Computed values

The (110) surface plane of CsCl-type RhAl (12.7 Å film) was studied in GGA-PBEsol (remark: doubtful: it includes the strain energy of another functional's geometry), where its surface energy equals 2.09 J/m2.

Within BLYP, a sheet of Hf<sub>2</sub>Zr<sub>2</sub>Se<sub>5</sub>S<sub>3</sub> (remark: doubtful: it includes the strain energy of another functional's geometry) is found to have a ΔE<sub>mix</sub> vs. isostructural 2D HfZrSe<sub>4</sub> and 2D HfZrS<sub>4</sub> of 1.851 meV atom⁻¹.

B2 NiAl in Pm-3m, no. 221 was studied in GGA-PBEsol, where its cell length a equals 2.862 Å, its density ρ equals 6.069 g/cc, its avg. NN distance r<sub>NN</sub> equals 2.478 Å and its average distance between Al and its 8 nearest neighbours equals 2.478 Å. In experiments on NiAl (Pm-3m), a = 2.874 Å (CsCl type, single crystal, 298 K) and the density is 5.9 g/cm³ (B2).

A sheet of PbSnO2 in P4/nmm (3 layers) was studied in rev-vdW-DF2, where its theoretical E<sub>gap</sub> equals 1.06 eV.